Calculated properties

V7Fe2Au2Ga [Pmmm] / PBE / volume per atom 14 Å^3/atom
Cd2SSe [P3m1] / PBE+D3 / effective mass of electrons 0.08 mₑ